{"formula": "Sr3Ag2O4Br2", "sg": "#139", "xc": "r2SCAN+rVV10", "volume per atom [Å³ per atom]": 18.2}
{"formula": "NbVMo", "sg": "Imma", "xc": "DFT-r2SCAN", "volume per atom [Å³ per atom]": 16.1}
{"formula": "VZn2", "sg": "#139", "xc": "DFT-r2SCAN", "bulk modulus K [GPa]": 111}
{"formula": "Ag3GeSe2S2", "sg": "#5", "xc": "DFT-r2SCAN", "elastic constant C46 [GPa]": -0.7}
{"formula": "Na2Cr2As2H", "sg": "#139", "xc": "DFT-r2SCAN", "number of 3d electrons per chromium atom in filled states": 4.9, "normalized first moment of the occupied Cr 3d projected density of states about E_F [eV]": -2.33, "number of 4s electrons per arsenic atom in filled states": 1.7, "normalized first moment of the occupied As 4s projected density of states about E_F [eV]": -10.89, "number of 4p electrons per arsenic atom in filled states": 4.2, "normalized first moment of the occupied As 4p projected density of states about E_F [eV]": -2.69}
{"formula": "TlHgAlF6", "sg": "#74", "xc": "DFT-r2SCAN", "number of 3p electrons per aluminum atom in filled states": 0.5, "aluminum 3p band centre (filled states only, valence band top at zero) [eV]": -4.20, "number of 2p electrons per fluorine atom in filled states": 5.7, "fluorine 2p band centre (filled states only, valence band top at zero) [eV]": -2.79}
{"formula": "SrIrO3", "sg": "#63", "xc": "DFT-r2SCAN", "elastic constant C44 [GPa]": 75.3, "elastic constant C55 [GPa]": 63.9, "elastic constant C66 [GPa]": 80.7}
{"formula": "Cs4PbGe3Cl12", "sg": "Im-3m", "xc": "r2SCAN+rVV10", "convex hull distance ΔE_hull [meV per atom]": 28, "atomisation energy per atom [eV per atom]": 3.34, "D_calc [g/cc]": 3.78, "ΔH_f (incl. SOC) [eV per atom]": -1.615}